First-principles data

MgZn5S4Se2 (space group P3m1); optPBE-vdW; CBM effective mass: 0.16 m0
tetragonal LiRbSe2Zn (space group I-4m2); DFT (r2SCAN); CBM effective mass: 0.22 m0
trigonal ordered In0.5Ga0.5Se0.5Te0.5 (space group P3m1); r2SCAN+D4+SOC; CBM effective mass: 0.14 m0
monoclinic H2RbSn (space group C2); DFT (LDA) (remark: doubtful); CBM effective mass: 0.44 m0
monoclinic Br3Fr2I2Na3 (space group C2/m); DFT (r2SCAN); CBM effective mass: 0.33 m0
LaYCN2O2 (space group P3m1); DFT (r2SCAN) (remark: doubtful); CBM effective mass: 1.52 m0
Ca3PbTe2Br4 (space group Pm); r2SCAN+rVV10; CBM effective mass: 0.46 m0
monoclinic ordered Cd0.25Zn0.75S0.5Te0.5 (space group Pm); GLLB-SC; CBM effective mass: 0.14 m0